Calculations on a gadolinium atom occupying a magnesium lattice site (Gd_Mg) in ordered Mg0.25Zn0.75Se (P-43m, cubic) (ordered alloy) with hybrid DFT (HSE06) yield a shortest Gd–Se separation, defect charge +1 of 2.72 Å and an off-center displacement of Gd (charge state +1) of 0.01 Å.